First-principles data

Boltzmann equation in r2SCAN+U predicts that Mg6NiO8 in Fm-3m has an off-diagonal share of the phonon thermal conductivity at 300 K in an r2SCAN+U BTE calculation of 4.00 %, a κL,max/κL,min at 300 K from the r²SCAN+U phonon BTE of 1.00, a lattice thermal conductivity along the least conductive direction at 300 K (BTE, r2SCAN+U) of 20.51 W m-1 K-1, a mean fractional linewidth ⟨Γ/ω⟩ at T = 300 K from the r2SCAN+U phonon Boltzmann equation of 0.70 % and an average lattice thermal conductivity at 300 K (r2SCAN+U) of 20.51 W m-1 K-1.

Boltzmann equation in r2SCAN+U predicts that PdV2O6 in C2/c has an off-diagonal share of the phonon thermal conductivity at 300 K in an r2SCAN+U BTE calculation of 11.51 %, a lattice thermal conductivity anisotropy κ_max/κ_min at 300 K (r2SCAN+U) of 1.81, a smallest eigenvalue of the κ_lat tensor (r2SCAN+U, T = 300 K) of 2.79 W m-1 K-1, a mean fractional phonon linewidth ⟨Γ/ω⟩ at T = 300 K from r²SCAN+U of 2.7 % and an average lattice thermal conductivity at 300 K from the Boltzmann transport equation with r2SCAN+U of 3.69 W m-1 K-1.

Boltzmann equation in r2SCAN+U predicts that Ba2CaCoCr2F14 in C2/c has an off-diagonal share of the phonon thermal conductivity at 300 K in an r2SCAN+U BTE calculation of 36.57 % and a mean fractional phonon linewidth ⟨Γ/ω⟩ at T = 300 K from r²SCAN+U of 4.0 %.

Boltzmann equation in r2SCAN+U+rVV10 predicts that Ga2VO4 in Imma has an off-diagonal share of the phonon thermal conductivity at 300 K in an r2SCAN+U BTE calculation of 1.00 % and a mean fractional linewidth ⟨Γ/ω⟩ at T = 300 K from the r2SCAN+U phonon Boltzmann equation of 1.00 %.

Boltzmann equation in r2SCAN+U gives Na2Ni3O5 in P-1 an off-diagonal share of the phonon thermal conductivity at 300 K in an r2SCAN+U BTE calculation of 5.33 % and a mean fractional linewidth ⟨Γ/ω⟩ at T = 300 K from the r2SCAN+U phonon Boltzmann equation of 1.29 %.

Boltzmann equation in r2SCAN+U gives AgCrO4 in P-1 an off-diagonal share of the phonon thermal conductivity at 300 K in an r2SCAN+U BTE calculation of 10.94 % and a mean fractional linewidth ⟨Γ/ω⟩ at T = 300 K from the r2SCAN+U phonon Boltzmann equation of 3.32 %.

Boltzmann equation in r2SCAN+U gives AlWO4 in C2/m an off-diagonal share of the phonon thermal conductivity at 300 K in an r2SCAN+U BTE calculation of 1.47 %, a κL,max/κL,min at 300 K from the r²SCAN+U phonon BTE of 2.36, a lattice thermal conductivity along the least conductive direction at 300 K (BTE, r2SCAN+U) of 18.73 W m-1 K-1, a mean fractional linewidth ⟨Γ/ω⟩ at T = 300 K from the r2SCAN+U phonon Boltzmann equation of 0.87 % and an average lattice thermal conductivity at 300 K from the Boltzmann transport equation with r2SCAN+U of 32.29 W m-1 K-1.

Boltzmann equation in r2SCAN+U gives Ba3FeTa2O9 in P-3m1 an off-diagonal share of the phonon thermal conductivity at 300 K in an r2SCAN+U BTE calculation of 7.51 %.

Boltzmann equation in r2SCAN+U gives RaCuCdF7 in P2_1/c an off-diagonal share of the phonon thermal conductivity at 300 K in an r2SCAN+U BTE calculation of 42.35 % and a mean fractional linewidth ⟨Γ/ω⟩ at T = 300 K from the r2SCAN+U phonon Boltzmann equation of 5.35 %.

Boltzmann equation in r2SCAN+U gives Na4Ni5O10 in P-1 an off-diagonal share of the phonon thermal conductivity at 300 K in an r2SCAN+U BTE calculation of 6.03 % and a mean fractional linewidth ⟨Γ/ω⟩ at T = 300 K from the r2SCAN+U phonon Boltzmann equation of 1.33 %.

Boltzmann equation in r2SCAN+U predicts that MnZrO3 in R3c has an off-diagonal share of the phonon thermal conductivity at 300 K in an r2SCAN+U BTE calculation of 6.00 % and a mean fractional linewidth ⟨Γ/ω⟩ at T = 300 K from the r2SCAN+U phonon Boltzmann equation of 2.60 %.

Boltzmann equation in r2SCAN+U predicts that SrCa3O4 in C2/m has an off-diagonal share of the phonon thermal conductivity at 300 K in an r2SCAN+U BTE calculation of 4.25 %, a κL,max/κL,min at 300 K from the r²SCAN+U phonon BTE of 1.55, a lattice thermal conductivity along the least conductive direction at 300 K (BTE, r2SCAN+U) of 6.28 W m-1 K-1, a mean fractional linewidth ⟨Γ/ω⟩ at T = 300 K from the r2SCAN+U phonon Boltzmann equation of 2.05 %, an average lattice thermal conductivity at 300 K from the Boltzmann transport equation with r2SCAN+U of 7.73 W m-1 K-1 and an average κ_lat (r2SCAN+U, 300 K, grain size 20 nm) of 3.53 W m-1 K-1.